Calculated properties

With HSE06, we obtain for a Ba-on-Hf substitution (BaHf) in m-HfO2 (net magnetization 1 μB (q = -1), 0 μB (q = -2)) (remark: one charge is never the lowest (negative U); the host also self-traps holes; such barriers missed their lab check, and real ones can be far lower) a Marcus-theory energy barrier to hole capture, initial charge -2 of 0.00 eV.

With LDA on r²SCAN+rVV10 geometries, we obtain for a free-standing (001) film of 8 cation layers cut from polar orthorhombic (Pca21) Hf0.5Zr0.5O2 (polar axis c, Hf and Zr in alternate planes, with 2 H2O taken up on each face per 26 Å² cell, faces named by its polarization as cut) (remark: not checked against measurements) a bulk energy of the parent phase with respect to monoclinic P21/c bulk of 43.9 meV per cation.

With r2SCAN, we obtain for wurtzite-type AlN with lanthanum on 8.33% of the cation sites, filling adjoining basal planes sequentially (σ = 0, Al44La4N48 supercell) (remark: the same calculation in r2SCAN+rVV10 missed its lab check) an electronic dielectric constant in the basal plane of 4.77 and an ε∞,∥ of 4.76.

Calculations on a Ge-on-Sc substitution (GeSc) in ordered Sc0.125Al0.875N (Cm) (ordered alloy) with HSE06 (remark: this charge state isn't settled) yield a minimum Ge–N interatomic distance in charge state +1 of 1.86 angstrom, a Ge off-site displacement, q = +1 of 0.05 angstrom, a minimum Ge–N interatomic distance in charge state -1 of 1.97 angstrom and a Ge off-site displacement, q = -1 of 0.09 angstrom.

Calculations on an O atom (bonded to 1 Ga and 2 Zn; to 1 In, 1 Ga and 2 Zn without the defect; 3.33 Å from the defect) at interstitial H (charge -1; as H on metal; nearest metals In at 1.7 Å, Zn at 2.7 Å, In at 2.7 Å, Zn at 3.9 Å and Ga at 3.9 Å) in low-density a-InGaZnO4 model with ρ = 5.53 g·cm⁻³ with LAK on r²SCAN geometries (remark: such values missed their lab check; a learned potential made the glass; usually not the lowest form at this charge; includes a lasting rearrangement of the glass) yield a ¹⁷O quadrupole coupling C_Q (eQV_zz/h) of 2.58 MHz.

With RPBE//r²SCAN+rVV10, we obtain for the reaction AsH3(g) → AsH2* + H* (dissociative adsorption) at the two atoms of one dimer (bare As and bare As) on pristine GaAs(001) c(4×4)β (mid-block dimer, 1.28 nm² periodic cell) (remark: not checked against measurements) an adsorption energy of the reactant before it reacts (negative values mean binding) of 0.14 eV.

Calculations on the reaction SiH2Cl2(g) → SiHCl2* + H* (dissociative adsorption) at two neighbouring rebonded atoms at a step's foot (bare Si and bare Si) on clean silicon (001) 2×1 surface with SB steps of the rebonded type (4.73 nm² slab cell) with HSE06-D3(BJ)//r²SCAN+rVV10 (remark: not checked against measurements; a structure isn't fully relaxed; the steps were kept buckled, though a level form with spins is lower in some methods) yield a ΔE_rxn from the separated reactants to the product of -2.67 eV.

Calculations on the reaction MoH2(EtCp)2(g) + 14 H2O(g) → Mo(s) + 14 CO(g) + 24 H2(g) with ωB97M(2) with measured sublimation enthalpies (remark: the same calculation in ωB97M-V missed its lab check) yield a ΔH_rxn(298 K) of 17.87 eV.

Calculations on aqueous-phase scission by OH⁻ of the Si–O linkage in the Si(OH)3–OB(OH)3⁻ cluster representing borosilicate glass (3 additional explicit water molecules, 1 M etchant, associative mechanism) with LC-ωPBE-D3(BJ)/SMD//B3LYP-D4 (remark: this method missed its lab check; continuum solvation is poor at so high a charge) yield an activation free energy at 25 °C (largest rise from the reactants or any earlier minimum) of 69.6 kJ mol⁻¹ and a log10(k_Eyring/s⁻¹) per bond at 25 °C with 1 mol/L etchant of 0.6.

Calculations on single V atom on freestanding monolayer 1H-MoS2 with one Mo and its six coordinating S atoms removed with RPBE on r²SCAN+rVV10 geometries (remark: the same calculation in r2SCAN+rVV10 missed its lab check; the empty opening is metastable; a lower state that displaces an atom of the sheet isn't counted) yield an Eb at the lowest-energy site, relative to the free atom (positive = bound) of 5.86 eV and an energy of the lowest-energy site referenced to the adatom on the pristine sheet of -3.84 eV.

Calculations on wurtzite Al0.75Sc0.25N with Be on 18.8% of the cation sites and compensating vacancies on 6.25% of the N sites (stress-free, one quasi-random Al27Sc12Be9N45 cell, single domain) with HSE06 (remark: not checked against measurements) yield an elastic stiffness C11 of 269 GPa, an elastic stiffness C12 of 132 GPa, an elastic stiffness C13 of 120 GPa, an elastic stiffness C33 of 178 GPa and an elastic stiffness C44 of 103 GPa.

Calculations on a La-on-C substitution (LaC) in zinc-blende SiC (charge state +3, off-center La, free-carrier scattering neglected) with PBEsol (partly with r²SCAN force constants) + T-matrix and Boltzmann transport (remark: the same calculation in r2SCAN missed its lab check on dopants that give free carriers; the defect's scattering is probably a little low; may not be converged in the phonon mesh; rough, as it's largely extrapolated to long waves; from a small supercell, whose images affect the defect strongly) yield a phonon heat conductivity for 1 × 10²¹ defects per cubic centimeter at 300 K of 35.4 W m-1 K-1.

With one-shot HSE06 on r²SCAN+rVV10 orbitals and geometries, we obtain for a freestanding (10-10)-oriented film of wurtzite AlN (P63mc, 6 cation layers thick) (2 by 1 cell, each surface having taken up 2 H2O for every 31 Å²) (remark: not checked against measurements; sensitive to the arrangement of H; the k-mesh can miss a band edge) an electron affinity measured from the bulk EC to the mean of the two surface vacuum levels of 2.03 eV.

With CCSD(T)//ωB97X-D3(BJ), we obtain for dissociative ionization of gas-phase VOBr2 by electron impact to give VOBr⁺ + Br + 2e⁻ (remark: not checked against measurements; some of this molecule's thresholds have a large triples correction) a thermochemical onset at 0 K of 12.17 eV.

With PBEsol, we obtain for randomly distributed Ti vacancies in TiSi2 (Cmcm) (concentration 18% on the titanium sublattice, 6.1 per 100 sites overall) a d_min(Ti–Ti) of 3.12 angstrom, a minimum Ti–Si nearest-neighbor distance of 2.49 angstrom and a d_min(Si–Si) of 2.33 angstrom.

Calculations on the elementary step CH3CH(CH3)N* + * → CH3C(CH3)N* + H* on Ni(111) with rev-vdW-DF2 yield a length of the breaking C-H bond in the transition state of 1.51 angstrom, a magnitude of the TS imaginary frequency with the slab atoms held fixed of 890 cm^-1, a net adsorbate charge at the transition state from Bader analysis of -0.55 e and a zero-point energy correction to the forward activation energy of -0.18 eV.

With rev-vdW-DF2, we obtain for an individual Ru adatom on the bare Ta-terminated (0001) face of θ-phase TaN a d_min(adatom–Ta) at the lowest-energy adsorption site of 2.49 angstrom, a perpendicular height over the clean surface's highest atom, in the most favorable site of 1.85 angstrom, an atoms-in-molecules (AIM) charge at the lowest-energy site of -0.80 e and an abs(ms) of the adatom from Hirshfeld partitioning, lowest-energy adsorption site of 0.00 μB.

Calculations on an isolated pair of neutral Kr atoms (lowest electronic state found, relative to the separate atoms) with scalar-relativistic Hartree-Fock (remark: the same calculation in r2SCAN missed its lab check on noble gases' repulsion below 80 eV) yield a pair interaction energy at an interatomic distance of 0.7 Å of 664.3 eV, a pair interaction energy at an interatomic distance of 0.8 Å of 415.1 eV, a pair interaction energy at an interatomic distance of 0.9 Å of 275.6 eV, a pair interaction energy at an interatomic distance of 1 Å of 189.5 eV, a pair interaction energy at an interatomic distance of 1.1 Å of 132.2 eV and a pair interaction energy at an interatomic distance of 1.2 Å of 93.63 eV.

With r2SCAN, we obtain for a V_O + NH complex near the a-SiO2/a-InGaZnO4 interface (distance from interface 1 into the amorphous InGaZnO4: 0.8 Å) (remark: one site in one model; includes a wider rearrangement of the stack; the same calculation in HSE06 missed its lab check) a (+2/0) charge transition level above the VBM of amorphous InGaZnO4 of 0.38 eV.

With r²SCAN + spin-orbit coupling + Boltzmann transport with a constant relaxation time, we obtain for RhP3 (Im-3) (r2SCAN structure) (remark: the same calculation in r2SCAN missed its lab check on Hall coefficients for a constant mean free path; its Fermi surface is small, so slight doping could change this greatly; the mean Hall coefficient's sign depends on the scattering that is assumed) an ordinary Hall effect (OHE) coefficient at 295 K (weak field, negative for electrons) of 390 ×10⁻¹⁰ m³/C.

With HSE06 on r²SCAN geometries, we obtain for slip by [001] on (110) in TiO2 (P42/mnm) (between atomic planes 0.71 Å apart) (remark: not checked against measurements) an unstable stacking energy, atoms relaxed only perpendicular to the fault plane of 1271 mJ/m².

Calculations on a free-standing (001) film of 6 cation layers cut from non-polar orthorhombic (Pbcn) ZrO2 (indexed on a 5.0 × 5.6 × 5.2 Å cell, with 1 H2O taken up on each face per 28 Å² cell) with LDA on r²SCAN+rVV10 geometries (remark: not checked against measurements) yield a bulk energy of the parent phase with respect to monoclinic P21/c bulk of 198.1 meV per cation.

With B2GP-PLYP-D3(BJ)//ωB97X-D3(BJ), we obtain for the gas-phase dissociative electron attachment e⁻ + SiF4(PMe3) → SiF3(PMe3) + F⁻ (remark: not checked against measurements) a thermochemical onset at 0 K of 3.17 eV.

Calculations on an Y-on-Zn substitution (YZn) in wurtzite ZnO (P63mc) (charge +1, atom: O with 3 Zn at 2.00 Å and 1 Y at 2.15 Å, 2.2 Å from the defect) with PBEsol ΔSCF on r²SCAN geometries (remark: such values missed their lab check) yield an O 1s core-level binding energy shift from the defect-free crystal of 0.50 eV.

With rev-vdW-DF2, we obtain for HN(CH3)2/Ir(111) (remark: this method missed its lab check on binding energies) a Gibbs adsorption energy within the harmonic approximation at 200 °C and 10 Pa of -0.21 eV, a Gibbs adsorption energy within the harmonic approximation at 300 °C and 10 Pa of 0.05 eV and a Gibbs adsorption energy within the harmonic approximation at 400 °C and 10 Pa of 0.31 eV.

Calculations on an isolated [110] nanowire with a diameter of 1.51 nm, made of Ag (Fm-3m) (30 atoms per unit cell) with RPBE on rescaled r²SCAN geometries yield a DOS at EF of 0.354 states/(eV atom).

With ωB97M-V//ωB97X-D3(BJ), we obtain for gaseous FeOBr2 (name: dibromooxoiron) a spin multiplicity of the lowest electronic state of 5.

Calculations on the transition state of the gas-phase abstraction Ni(dmap)2 + OH → Ni(CH3N(CH3)CH2CH(CH2)O)(dmap) + H2O (doublet path; dmap: 1-dimethylamino-2-propoxide) with ωB97X-D3(BJ) yield a magnitude of ν_imag of 1455 cm^-1, an internuclear distance R(C–O) of the additional bond between the two reactant fragments of 2.46 angstrom, a C-O Mayer bond order (extra bond between the reactants) of 0.12, an overall charge on the first reactant's atoms by Hirshfeld (stockholder) partitioning of 0.17 e and a net unpaired spin population on the atoms from the first reactant of 0.43.

Calculations on F_O in amorphous In-Ga-Zn-O (In:Ga:Zn = 1:2:1) (EF = EC, with ½F2 and ½O2 as reference states) with HSE06 (relaxed in HSE06) (remark: a learned potential made the glass; not checked against measurements) yield a root-mean-square deviation of the formation energy from its site average, charge +1 of 0.27 eV.

Calculations on the aqueous cleavage of the Si-O bond of Si(OCH3)2(CH2OC(O)(C(CH3)(=CH2)))-OCH3 by acid hydrolysis with H3O⁺ (3 additional explicit water molecules, 1 M etchant, associative mechanism) with ωB97M-V/SMD//B3LYP-D4 (remark: this method missed its lab check; probably too high, as the hydronium must stay beside the bond) yield a ΔEel(separated reactants → reactant complex) of -58.4 kJ mol⁻¹, a relative electronic energy of TS1 (Si–O formation and H transfer, separated reactants set to zero) of -2.5 kJ mol⁻¹, an electronic energy of intermediate 1 (adduct) referenced to the infinitely separated reactants of -26.6 kJ mol⁻¹, an electronic energy ΔE of intermediate 2 (adduct) referenced to the free reactants of -28.0 kJ mol⁻¹, an electronic energy of TS2 (Si-O bond cleavage and H transfer) relative to the separated reactants of -13.7 kJ mol⁻¹ and an electronic energy of the post-reaction complex with respect to the separated reactants of -58.7 kJ mol⁻¹.

With PBEsol, we obtain for TiO2 in the rutile structure with Ga on 2 of the Ti sites and 1 O site left vacant in 8 formula units (most stable arrangement found, (001)-oriented film, -2% in-plane biaxial strain, P1 symmetry, axes of the ideal rutile cell, a ≤ b) (remark: the same calculation in r2SCAN+rVV10 missed its lab check; functionals disagree on whether it's polar; the cell is polar, so this may be a frozen ferroelectric's response; r2SCAN+rVV10 missed a lab check of how strain shifts anatase's soft mode; undoped rutile TiO2 comes out much too soft) a soft phonon frequency for polarization along a of 57 cm^-1, a frequency of the b-polarised soft phonon of 57 cm^-1, a soft-mode frequency (E ∥ c) of 131 cm^-1, a Δε_soft/ε_ion along a of 0.20, a Δε_soft/ε_ion along b of 0.33 and a fractional soft-mode contribution to ε_ion along c of 0.21.

With ωB97M-V/SMD//B3LYP-D4 with 12 explicit outer waters, we obtain for the reaction [Mg(H2O)6]²⁺ + C5H7O2⁻ ⇌ [Mg(C5H7O2)(H2O)4]⁺ + 2 H2O in aqueous solution (ligand, in any protonation state: acetylacetonate) (remark: this method missed its lab check; the method's mean absolute error on like measurements is 1.8 log units) a binding constant expressed as log10 K at 25 °C of 8.6 and a standard Gibbs free energy change for the reaction at 25 °C of -49.1 kJ mol⁻¹.